Calculated properties

formula & space group & system & functional & remark & result \\
\hline
Ta(CH$_3$O)$_2$N* dissociation into Ta(CH$_3$O)$_2$* and N* on the N-terminated ε-TaN(10-11) surface & - & - & harmonic transition-state theory on r²SCAN+rVV10//rev-vdW-DF2 & the same calculation in rev-vdW-DF2 missed its lab check on barriers & log10 of the forward rate coefficient in s⁻¹ at 200 °C -3.7; log10 of the forward rate coefficient in s⁻¹ at 300 °C -0.7; log10 of the forward rate coefficient in s⁻¹ at 400 °C 1.4; log10 of the reverse rate constant in s⁻¹ at 300 °C, per site at unit coverages 8.9 \\
intermetallic ZrIn$_2$ & I4$_1$/amd, No. 141 & r2SCAN structure & PBEsol + Boltzmann transport with a constant mean free path & the same calculation in r2SCAN missed its lab check; a component's sign depends on the scattering that is assumed & low-field ordinary Hall constant at 295 K for a field applied along the a direction (positive if hole-like) 1.38 ×10⁻¹⁰ m³/C; 295 K low-field ordinary Hall coefficient (B along c, electrons negative, holes positive) 1.52 ×10⁻¹⁰ m³/C; 295 K ordinary Hall coeff. (low field, avg. over directions, − for electrons, + for holes) 1.43 ×10⁻¹⁰ m³/C \\
HF$_2$⁻-induced Ge–Ge cleavage of Ge(GeH$_3$)F$_2$-GeH$_3$ in water (cluster model for Ge) & - & 3 further explicit waters, etchant at 1 mol/L, associative path & LC-ωPBE-D3(BJ)/SMD//B3LYP-D4 & this method missed its lab check; the vibrations don't confirm a saddle; B3LYP-D4 and ωB97M-V disagree, so the saddle may be misplaced; ωB97M-V's barriers for Ge and SiGe are far above those from measured etch rates & ΔG‡ at 25 °C (maximum rise in G from the reactants or any prior minimum) 151.6 kJ/mol; base-10 logarithm of the per-bond Eyring rate in s⁻¹ at 25 °C and an etchant concentration of 1 mol L⁻¹ -13.8 \\
Sr on the Hf sublattice paired with a missing O atom at the 180° ferroelectric domain wall on (010) in polar orthorhombic (Pca2₁) HfO$_2$ & - & with the tetragonal pattern reversed and the polar layers in register, which is locally Pbca, charge 0, defect at (0, 0, 0) and (0.25, -0.25, 0.25) of the non-polar parent's cell, 3-fold O site, one defect per 53 Å² of wall & r²SCAN on r²SCAN+rVV10 geometries & not checked against measurements & energy of attraction between the defect and the domain wall (negative if they repel) 0.116 eV; abs(ΔE) between the two domains 0.000 eV \\
amorphous WO$_3$ surface (4.1 OH nm⁻²) representing the native oxide on W compared with the amorphous SiO$_2$ surface (4.1 OH nm⁻²) & - & initial uptake of (ethylcyclopentadienyl)(pyrrolyl)ruthenium with no inhibitor, precursor at 10 Pa & transition-state theory on HSE06-D3(BJ)//r²SCAN+rVV10 (no better than guessing on published processes) & r2SCAN+rVV10 missed its lab check on sticking probabilities; first steps on ideal surfaces, not a film's selectivity; one patch of a glass that a learned potential made; the slab has a lower form; this approach missed its lab check on selectivity; uptake on SiO2 is rough & lg of the uptake rate on surface-oxidised W relative to that on SiO$_2$, at 350 °C 4.4 \\
parallel bilayer of ZrS2 on H-MoTe2 midway between AbA BcA and AbA CaB stacking & - & sites lettered from the bottom, anions in capitals, strained to a common lattice & rev-vdW-DF2 & not checked against measurements; rough, as the gap is nearly or fully closed & dipole potential step (upper vacuum relative to lower vacuum) -443.1 mV \\
LaF3(0001) & - & reaction La* + F* + HCl(g) → LaCl* + HF(g) at a top La atom (originally bonded to 9 F), 1.33 nm² cell & r²SCAN+rVV10 & not checked against measurements & energy change on ligand uptake -0.15 eV \\
bare Ir(111) & - & reacted GaCl3 (split into Cl2Ga (on Ir) and Cl (on Ir)), coverage 0.98 per nm² & r²SCAN on r²SCAN+rVV10 geometries & other products may be lower & Φ (with adsorbate) 5.80 eV \\
HfZrO$_4$ (hafnium zirconium oxide) & P-1, No. 2 & point defect Cu$_\text{Zr}$, an ordered alloy & r²SCAN with HSE06 band edges & less sure for a partly filled d or f shell; the carriers may be the host's own; a charge may not be stable; the host's gap may be too narrow; this method missed its lab check & ε(+2/+3) − E$_v$ 0.33 eV; E$_c$ − ε(+2/+3) 5.04 eV \\
gas-phase ion-pair formation e⁻ + Zr(NH2)2(NMe2)2 → Zr(NH2)(NMe2)2⁺ + NH2⁻ + e⁻ & - & - & PBE0-D3(BJ)//ωB97X-D3(BJ) & not checked against measurements & thermodynamic threshold energy at 0 K 8.88 eV \\
Ti(NH$_3$)F$_4$(ads) → Ti(NH$_3$)F$_3$(ads) + F(ads) on TiN(100) with mixed N/Ti termination & - & - & harmonic transition-state theory on optB88-vdW//rev-vdW-DF2 & the same calculation in rev-vdW-DF2 missed its lab check on barriers; a lower minimum than the products' lies just after the saddle & log10 of the reverse rate constant in s⁻¹ at 300 °C, per site at unit coverages 8.1 \\
211 MAX phase V$_2$AlC & - & - & RPBE & not checked against measurements & G/A (ballistic) across (0001) 0.343 ×10¹⁵ S/m²; G/A (ballistic) across (10-10) 0.703 ×10¹⁵ S/m²; G/A (ballistic) across (11-20) 0.698 ×10¹⁵ S/m²; G/A (ballistic) across (10-11) 0.695 ×10¹⁵ S/m²; orientation-averaged ballistic conductance per unit area 0.605 ×10¹⁵ S/m² \\
gas-phase dissociative ionization e⁻ + SiF4(py) → SiF4⁺ + pyridine + 2 e⁻ & - & py: pyridine & r²SCAN-D4//ωB97X-D3(BJ) & not checked against measurements & thermodynamic threshold energy at 0 K 15.15 eV \\
the gas-phase dissociation AsH2(NMe2)⁺ → AsH2 + NMe2⁺ & - & - & ωB97M-V//ωB97X-D3(BJ) & not checked against measurements; a ground state's spin is unsure; the ion is taken intact, though it has a lower isomer & dissociation energy at 0 K 3.32 eV \\
hydroxylated α-Al2O3(0001), with 15.3 bridging OH per nm² & - & band of the bend of OH bonded to two Al (the 3rd highest in wavenumber of 3 such; one mode per cell) at the reacting site before the step O-H* + SiCl4 → O-SiCl3* + HCl, 1.4 nm² cell & DFT-PBEsol & not checked against measurements; less sure, as it couples to atoms that were held & per-cell infrared absorption intensity for light polarized normal to the surface 8.8 km/mol \\
the gas-phase reaction Ru(dmbd)(CO)3 → Ru(CO)3 + dmbd & - & dmbd: 2,3-dimethylbutadiene & r²SCAN-D4//PBE0-D3(BJ) & not checked against measurements & molar reaction enthalpy at 298 K 276.2 kJ/mol \\
a-In-Ga-O (cation ratio In:Ga = 1:2) & - & O atom (bonded to 2 In and 2 Ga; 2.79 Å from the defect) at interstitial H (charge -1; as H on metal; nearest metals In at 1.8 Å, In at 2.0 Å, Ga at 2.8 Å, In at 3.0 Å and In at 3.6 Å) & DFT-r2SCAN & not checked against measurements; a learned potential made the glass; usually not the lowest form at this charge; includes a lasting rearrangement of the glass; without the cell's charged background, about 0.2 eV higher per unit of positive charge; with the core hole its sign may differ & O 1s XPS binding energy shift (initial-state approximation) referenced to the mean of all O sites in the defect-free film -0.19 eV; O 1s BE shift (initial state only, same atom, defective minus pristine) 0.26 eV \\
Nb_Si defect 0.3 Å beneath the Ni/Si-terminated (111) surface of NiSi & - & axes b < a < c, Nb relaxes off the site & RPBE on rescaled rev-vdW-DF2 geometries & the same calculation in rev-vdW-DF2 missed its lab check on pure metals & E$_f$(Nb_Si) with respect to solid Nb and Si 0.93 eV; energy of segregation from the corresponding site 4.9 Å deep to this site (negative if favorable) -0.61 eV \\
bare MgO(100) & - & C atom (in CHO2; bonded to H and 2 O) of reacted HCOOH (split into CHO2 (on Mg) and H (on O)), coverage 0.71 per nm² & r²SCAN on r²SCAN+rVV10 geometries & other products may be lower; less sure, as electrons probably drifted into a level that the hole pulls down & final-state Bader charge of C, including the core-hole charge 0.47 e; number of electrons gained by the adsorbate on core-hole formation from Bader analysis, which overestimates the charge transfer 0.30 \\
short-circuited Pt(001)/KNbO$_3$(001)/Pt(001) capacitor with a tetragonal P4mm film & - & 17 cation planes thick, ending in KO, fcc Pt strained to fit the film, abrupt single-domain model, planes counted from the interface that the polarization points away from & r²SCAN+rVV10 & not checked against measurements & local density of states at the Fermi energy in cation plane 1 0.026 per eV per cation; local density of states at the Fermi energy in cation plane 2 0.028 per eV per cation; local density of states at the Fermi energy in cation plane 3 0.00095 per eV per cation; local density of states at the Fermi energy in cation plane 4 0.0019 per eV per cation; local density of states at the Fermi energy in cation plane 5 3.2e-05 per eV per cation; local density of states at the Fermi energy in cation plane 6 0.00017 per eV per cation \\
gaseous ZrF3Cl⁻ & - & doublet, anion of: chlorotrifluorozirconium & ωB97X-D3(BJ) & - & Zr Hirshfeld charge 0.46 e; Hirshfeld charge on each F atom -0.36 e; Cl Hirshfeld charge -0.39 e; spin population (Hirshfeld) of the zirconium atom 0.89; Hirshfeld spin population on each F atom 0.02; spin population (Hirshfeld) of the chlorine atom 0.04 \\
the gas-phase ion-pair formation e⁻ + SiH(OH)2 → Si(OH)2⁺ + H⁻ + e⁻ & - & - & ωB97M-V//ωB97X-D3(BJ) & not checked against measurements & thermodynamic threshold energy at 0 K 9.91 eV \\
SrAu$_2$Ge$_2$ (strontium gold germanide) & I4/mmm, No. 139 & r2SCAN structure & DFT-HSE06 & - & v$_F$ (Fermi-surface average) 11.1 ×10⁵ m/s \\
Cu & Fm-3m, No. 225 & step edge parallel to [011] between (100) terraces, unreconstructed, one layer high, from the vicinal (11 -1 1) surface with terraces 13.9 Å wide & LDA on rescaled PBEsol geometries & such dipoles came out smaller than the few measured ones & step-induced dipole moment μ per edge repeat (μ > 0 lowers the work function) 0.033 D \\
gaseous trimethyl(methylcyclopentadienyl)platinum (Pt(MeCp)Me3) & - & C atom (bonded to 3 C and Pt), isolated molecule & RPBE ΔSCF on r²SCAN+rVV10 geometries & its lab check passed, but lacked some of these elements & C 1s core-electron binding energy (CEBE) relative to vacuum after calibration to a single measured line 290.45 eV; C 1s binding energy shift relative to C bonded to 4 H in gas-phase CH$_4$ -0.39 eV \\
Rh/Rh(111), single adatom at a B-type step with alternating Rh and Ni edge atoms & - & - & DFT-PBEsol & the same calculation in r2SCAN+rVV10 missed its lab check on metal adatoms; functionals disagree on its spin; the added element's arrangement is assumed & adsorption energy at the step foot, relative to the free atom (negative = bound) -5.914 eV \\
the gas-phase dissociative electron attachment e⁻ + n-C3F7I → CF2ICF2 + CF3⁻ & - & parent molecule: heptafluoro-1-iodopropane & ωB97M-V//ωB97X-D3(BJ) & not checked against measurements & thermodynamic threshold energy at 0 K 2.08 eV \\
intermediate in the aqueous cleavage of the Si-O bond of Si(OH)2-O in the ring Si(OH)2O(SiH2O)2 (a cluster model of strained SiO2) by HF2⁻ & - & 3 further explicit waters, etchant at 1 mol/L, associative path; at this point: adduct & ωB97M-V/SMD//B3LYP-D4 & - & Si–O(leaving group) Wiberg bond index 0.51; net atomic charge of the silicon centre from intrinsic atomic orbitals 1.90 e; leaving-oxygen IAO charge -1.02 e; Si-F WBO (newly formed bond) 0.49 \\
amorphous mixed oxide of indium, gallium and zinc in the atomic proportions 2:1:1 & - & In atom (bonded to 4 O and 1 H; to 6 O without the defect; 1.82 Å from the defect) at an O vacancy holding one H (charge -1; as H on metal; the missing O was bonded to 3 In and 1 Zn; nearest metals Ga at 1.6 Å, In at 1.7 Å, In at 2.4 Å, Zn at 3.0 Å and In at 3.6 Å) & LAK on r²SCAN geometries & such values missed their lab check, which had only other elements; a learned potential made the glass; metals trap two of the electrons, and in HSE06 such forms are almost never as stable as charge +1 & ¹¹⁵In C_Q -136 MHz \\
gas-phase reaction Hf(N(CH3)2)4 + SiH3NHSiH3 → Hf(N(SiH3)2)(N(CH3)2)3 + HN(CH3)2 & - & second reactant: a molecular model of an imide bridge; surface modeled: silicon nitride & r²SCAN-D4//ωB97X-D3(BJ) & not checked against measurements & ΔH of reaction at 298 K -31.6 kJ/mol \\
surface reaction SiH$_2$CH$_3$* → SiHCH$_3$* + H* on the Si-terminated PtSi(011) surface (axes b < a < c) & - & - & harmonic transition-state theory on r²SCAN+rVV10//rev-vdW-DF2 & the same calculation in rev-vdW-DF2 missed its lab check on barriers & log10 of the forward rate coefficient in s⁻¹ at 200 °C 5.1; log10 of the forward rate coefficient in s⁻¹ at 300 °C 6.3; log10 of the forward rate coefficient in s⁻¹ at 400 °C 7.2; log10 of the reverse rate constant in s⁻¹ at 300 °C, per site at unit coverages 3.5 \\
amorphous mixed oxide of indium, gallium and zinc in the atomic proportions 5:1:6 & - & O atom (bonded to 4 Zn; 3.45 Å from the defect) at interstitial H (charge -1; as a hydroxyl; nearest metals Zn at 2.3 Å, In at 2.6 Å, In at 2.8 Å, Zn at 2.9 Å and In at 2.9 Å) & DFT-r2SCAN & such values missed their lab check; a learned potential made the glass; it may ionize in a larger cell; metals trap two of the electrons, and in HSE06 such forms are almost never as stable as charge +1 & NQCC C_Q for ¹⁷O 3.01 MHz; EFG tensor asymmetry 0.82 \\